Simulation summary

crystal & symmetry & system & functional & remark & result \\
\hline
CaRuRhC2 & I-4m2 & (100) surface, 11.1 Å film & SOGGA & - & density of states within about 0.2 eV of the Fermi level 0.341 states/eV per atom \\
hexagonal Ni$_{2}$Ge (dinickel germanide) & P6$_{3}$/mmc & Cr-for-Ge substitution ($\mathrm{Cr_{Ge}}$), 8.33% Cr doping & HSE06 & doubtful: the cell isn't fully relaxed & density of states within about 0.4 eV of the Fermi level 0.311 states/eV per atom; spin polarisation near the Fermi level -5.52 %; net spin moment of the cell 12.2 μB; largest spin moment on one atom 3.567 μB \\
tetragonal NbMo$_{5}$Ir$_{2}$ & P$\bar{4}$m2 & neutral Mo vacancy ($\mathrm{V_{Mo}}$) (site 2 of 2), 32 atoms per supercell, pure elements as reference & MACE-MPA-0 (machine-learned potential) & - & formation energy 1.70 eV \\
orthorhombic TiNb$_{2}$Mo$_{3}$ (010) surface & Amm2 & t$_{film}$ = 4.6 Å & PBEsol & - & surface energy 2.64 J/m2 \\
monoclinic Hg$_{2}$Zn$_{8}$S$_{2}$Te$_{7}$Se & C2 & - & r2SCAN & - & onset of strong absorption (10 per μm) 2.006 eV; reflectance at 589 nm 28.89 %; refractive index at 589 nm 3.200; extinction coefficient at 589 nm 0.601; refractive index at 193 nm 1.925; extinction coefficient at 193 nm 2.168 \\
orthorhombic Ti$_{2}$WMoSe$_{8}$ & Imm2 & Sb-for-Se substitution ($\mathrm{Sb_{Se}}$) (site 3 of 4), site fraction 1/16 & r2SCAN & - & density of states within about 0.4 eV of the Fermi level 0.322 states/eV per atom \\
monoclinic Ba$_{2}$CaMoO$_{6}$ (010) surface & C2/m & t$_{film}$ = 8.8 Å & HSE12s+SOC & - & electron affinity 2.97 eV \\
geikielite (magnesium titanate) & R$\bar{3}$ & Mn-for-Mg substitution ($\mathrm{Mn_{Mg}}$), site fraction 1/8 & rMS-RPBEl & - & net spin moment of the cell 5 μB; largest spin moment on one atom 4.412 μB \\
SrZn2F6 & C2/m & neutral Cu interstitial, 36-atom cell, from the pure elements & optB86b-vdW & doubtful: it includes the strain energy of another functional's geometry & formation energy 3.42 eV \\
Nb3AlC & Cmcm & - & PBEsol & - & reflectance at 589 nm 51.56 %; refractive index at 589 nm 3.553; extinction coefficient at 589 nm 2.934; refractive index at 193 nm 1.964; extinction coefficient at 193 nm 2.051 \\
alpha-polonium & - & - & PBEsol & - & Poisson's ratio (Hill average) 0.404 \\
pyrite-type lead dioxide & - & Cr-for-Pb substitution ($\mathrm{Cr_{Pb}}$), site fraction 1/8 & r2SCAN & doubtful: the run may have ended in a false, metastable or unconverged electronic or spin state & lattice constant a 5.288 Å; mean distance from the doped site to its 6 nearest neighbours 1.966 Å; change in volume per atom -4.335 % \\
monoclinic Ca$_{2}$PtAs$_{2}$ (001) surface & C2/m & t$_{film}$ = 9.6 Å & r2SCAN & - & work function 4.29 eV \\
orthorhombic Ca$_{2}$Zn$_{3}$GaGe$_{4}$ & C222 & Si-for-Ge substitution ($\mathrm{Si_{Ge}}$) (site 1 of 3), site fraction 1/12 & r2SCAN & - & density of states within about 0.4 eV of the Fermi level 0.196 states/eV per atom \\
rhombohedral RbNa$_{2}$Au$_{3}$Sb$_{2}$ & R$\bar{3}$m & - & HSE12 & - & volume 27.7 Å³/atom \\
orthorhombic TaW$_{3}$Mo$_{8}$ (001) surface & Immm & t$_{film}$ = 9.4 Å & PBEsol & - & density of states within about 0.2 eV of the Fermi level 1.073 states/eV per atom \\
B7P4AsSb2 & Cm & neutral Sb vacancy (site 1 of 2), 28-atom cell, from the pure elements & PET-OMat-S+D3(BJ) (machine-learned potential) & - & formation energy 3.98 eV \\
orthorhombic RhCo$_{5}$Ni$_{2}$ (100) surface & Pmmn & t$_{film}$ = 4.0 Å & PBEsol & doubtful & spin polarisation near the Fermi level -61.87 % \\
hexagonal Sc$_{3}$Pt$_{3}$CuGe$_{2}$ & P$\bar{6}$2m & - & r²SCAN+SOC & - & density of states within about 0.2 eV of the Fermi level 0.483 states/eV per atom \\
monoclinic SrCF (010) surface & C2/m & t$_{film}$ = 8.1 Å & HSE06 & - & ionization energy 5.48 eV \\
rhombohedral Cr$_{4}$BiSe$_{8}$ & R$\bar{3}$m & neutral Se vacancy ($\mathrm{V_{Se}}$) (site 1 of 2), supercell size: 26 atoms & PBEsol+DMFT & - & largest lasting moment of a d shell in the paramagnet 3.325 μB; largest instantaneous moment of a d shell 3.537 μB \\
cubic Ti$_{6}$PdSn & Pm$\bar{3}$ & W-for-Ti substitution ($\mathrm{W_{Ti}}$), site fraction 1/24 & r2SCAN & - & substitution energy 0.43 eV \\
Pd4NiAl5 & P4/mmm & (110) surface, 4.2 Å film & HSE06 & - & computed band gap 0.00 eV \\
Zn8STe7 & R3m & neutral Te vacancy (site 6 of 7), 48-atom cell, from the pure elements & LDA & doubtful: it includes the strain energy of another functional's geometry & formation energy 3.46 eV \\
TiFeSi & Pnma & (010) surface, 5.8 Å film & vdW-DF3-opt2 & - & surface energy 2.91 J/m2 \\
Ta3NbMo2 & P4/mmm & neutral Nb-on-Ta antisite (14-fold site), 24-atom cell & r²SCAN+SOC & - & density of states within about 0.4 eV of the Fermi level 0.959 states/eV per atom \\
hexagonal ZrNi$_{3}$Ge$_{2}$ & P6$_{3}$/mmc & neutral antisite Zr on the Ni sublattice ($\mathrm{Zr_{Ni}}$) (7-fold site), supercell size: 36 atoms & r2SCAN & - & mean outward shift of the defect site's first shell of neighbours 0.252 Å; largest shift of a host atom 0.772 Å \\
trigonal Hf$_{3}$Sn$_{2}$S$_{3}$Se$_{7}$ & P3m1 & - & HSE06+D3(BJ) & - & computed widest gap near the Fermi level 1.241 eV; computed gap between filled and empty levels 1.241 eV \\
MgCu2-type BaPt$_{2}$ & - & - & HSE06 & - & density of states within about 0.4 eV of the Fermi level 0.332 states/eV per atom \\
tetragonal Ta$_{3}$WMo$_{2}$ (110) surface & P4/mmm & t$_{film}$ = 9.0 Å & r²SCAN+SOC & - & surface energy 2.95 J/m2 \\
orthorhombic Ta$_{5}$Pt & Cmmm & - & PBEsol & - & density of states within about 0.2 eV of the Fermi level 0.767 states/eV per atom \\
tetragonal MgSc$_{2}$InN & P4/mmm & - & r²SCAN+D3(BJ)-ATM & - & density of states within about 0.4 eV of the Fermi level 0.197 states/eV per atom \\